Calculated properties

Within PBEsol, Au substituting for Fe (next to 4 Fe and 4 Ga) in D03 Fe3Ga (Fm-3m) (1 in 24) is found to have a density of states within about 0.4 eV of the Fermi level of 0.895 states/eV per atom, a spin polarisation near the Fermi level of -23.70 %, a net spin moment of the cell of 45.38 μB and a largest spin moment on one atom of 2.449 μB.

The point defect Cr_Mo in Ti2MoSi2 (P4/mbm) (1 of 6 replaced) was studied in PBEsol, where its density of states within about 0.4 eV of the Fermi level equals 0.528 states/eV per atom.

The point defect Pb_Al (11-fold site) in δ-Al3Ni2 (1 of 18 replaced) was studied in HSE06, where its density of states within about 0.4 eV of the Fermi level equals 0.213 states/eV per atom.

The neutral point defect V_Cu (site 2 of 3) in Sr2Cu4SnGe3 (P-4m2) (cell size N_atoms = 30) was studied in OFR2, where its density of states within about 0.4 eV of the Fermi level equals 0.444 states/eV per atom.

TaMoSiC3 (Cm) was studied in HSE06, where its density of states within about 0.4 eV of the Fermi level equals 0.336 states/eV per atom.

The point defect Nb_Mo in V2MoCr (Fm-3m) (1 of 8 replaced) was studied in r²SCAN, where its density of states within about 0.4 eV of the Fermi level equals 1.036 states/eV per atom.

A neutral Sn vacancy in TaSn2 (P3112) (27-atom cell) was studied in HSE06, where its density of states within about 0.4 eV of the Fermi level equals 0.328 states/eV per atom.

Within PBEsol, the neutral point defect V_Pt in Co2Pt3Ni (P-3) (cell size N_atoms = 36) is found to have a density of states within about 0.4 eV of the Fermi level of 1.192 states/eV per atom, a spin polarisation near the Fermi level of -50.38 %, a net spin moment of the cell of 31.53 μB and a largest spin moment on one atom of 1.972 μB.

Within WC, NbV2C2 (R-3m) is found to have a density of states within about 0.4 eV of the Fermi level of 0.546 states/eV per atom.

Within mBEEF, the point defect Co_Al in NiAs-type AlP (P6_3/mmc) (1 of 18 replaced) is found to have a density of states within about 0.4 eV of the Fermi level of 0.137 states/eV per atom.

The point defect W_Mo in TiMoNi2Al4 (Pmm2) (1 of 4 replaced) was studied in optB88-vdW, where its density of states within about 0.4 eV of the Fermi level equals 0.674 states/eV per atom.

Within r2SCAN+D3(BJ), WMo8Pt3 (P2/m) is found to have a density of states within about 0.4 eV of the Fermi level of 0.798 states/eV per atom.

rhombohedral LaCuO3 was studied in WC, where its density of states within about 0.4 eV of the Fermi level equals 0.262 states/eV per atom.

Within HSE06, the point defect Cl_O (next to 2 Bi and 2 In) in In2BiO5 (C2/c) (1 of 20 replaced) (remark: doubtful: the average over energy may be far from the value at the Fermi level itself, and can even change the other way) is found to have a density of states within about 0.4 eV of the Fermi level of 0.074 states/eV per atom.

The point defect Ge_Ga in Ta2GaC MAX phase (P6_3/mmc) (1 of 8 replaced) was studied in r2SCAN+SOC, where its density of states within about 0.4 eV of the Fermi level equals 0.358 states/eV per atom.

BaGaSbF (P4/nmm) was studied in PBEsol, where its density of states within about 0.4 eV of the Fermi level equals 0.185 states/eV per atom.

Within PBEsol, ScIn3Ti2Zn2N2 (Fmmm) is found to have a density of states within about 0.4 eV of the Fermi level of 0.646 states/eV per atom.

Within r²SCAN, Cd substituting for Al in Nb2AlC MAX phase (P63/mmc) (1 in 8) is found to have a density of states within about 0.4 eV of the Fermi level of 0.364 states/eV per atom.

B4AlSb3As2 (Imm2) was studied in SCAN, where its density of states within about 0.4 eV of the Fermi level equals 0.076 states/eV per atom.

Fe6Pt3PdNi2 (P4/mmm) was studied in mBEEF, where its density of states within about 0.4 eV of the Fermi level equals 0.649 states/eV per atom, its spin polarisation near the Fermi level equals -53.80 % and its largest spin moment on one atom equals 3.133 μB.

Ba substituting for La in La2CuO4 (Cmce) (1 in 8) was studied in HSE06 (remark: doubtful: a missing or small moment may come from starting with too little spin, or none), where its density of states within about 0.4 eV of the Fermi level equals 0.108 states/eV per atom.

Sr substituting for Ca in CaRu2P2 (I4/mmm) (1 in 5) was studied in TM, where its density of states within about 0.4 eV of the Fermi level equals 0.312 states/eV per atom.

Pt4SSe4Te3 (Cm) was studied in rev-vdW-DF2, where its density of states within about 0.4 eV of the Fermi level equals 0.288 states/eV per atom.

The neutral point defect Sb_Ga (3-fold site) in Ga2B5P6Sb (R3m) (cell size N_atoms = 42) was studied in PBEsol (remark: doubtful: the cell's symmetry or starting geometry may have kept it from a lower structure), where its density of states within about 0.4 eV of the Fermi level equals 0.146 states/eV per atom.